DFT results

Ba23YBiTh7S56 (Amm2) by r2SCAN+rVV10 => formation energy from the elements -1.97 eV/atom
Pd2Ni9B10 (C2/m) by DFT-r2SCAN => volume 8.5 Å³ per atom
(10-14)-oriented AgBa2P surface (R-3m) by DFT-r2SCAN => ionization potential 3.46 eV
GaBiCl4 (P-4) by DFT-HSE06 => calculated min. direct gap 2.46 eV, calculated electronic band gap E_g with SOC included 0.82 eV
(01-12)-oriented Al3Pm surface (R-3m) by DFT-r2SCAN => surface energy per unit area 1.21 J m⁻²
AuLuO2 (P63/mmc) by DFT-HSE06 => calculated VBM–CBM gap 3.55 eV
enargite (Cu3AsS4) by DFT-HSE06 => formation energy from the elements -0.30 eV/atom [measured: formation enthalpy = -179 kJ/mol, or -0.2319 eV/atom (enargite, 298.15 K)]
lead palladium oxide (Imma) by DFT-HSE06 => calculated min. direct gap 1.37 eV
CuPt8Ni3 (P-3m1) by DFT-r2SCAN => G-modulus 89 GPa, Young's modulus 238 GPa
Ca8Ga12O27 (R3m) by HSEsol => calculated VBM–CBM gap 4.48 eV
(01-18)-oriented SrBa3Te2Se2 surface (R-3m) by r2SCAN+rVV10 => molecular adsorption energy of H2S with the functional used -0.58 eV
CoMg5Cu3O9 (P-1) by DFT-HSE06 => volume 9.6 Å³ per atom
KB3CN2 (Amm2), neutral N vacancy, N-rich by DFT-r2SCAN => formation energy E_f 6.90 eV
CaB2C4 (Amm2) by DFT-HSE06 => calculated VBM–CBM gap 0.33 eV
Pb4Ca3Se7 (R3), carriers: holes by HSE06 with spin-orbit coupling where it matters, at 300 K => hole density-of-states effective mass (HSE06) 0.92 m0
(110)-oriented LiB2PN4 surface (I-42m) by DFT-r2SCAN => surface energy per unit area 1.27 J m⁻²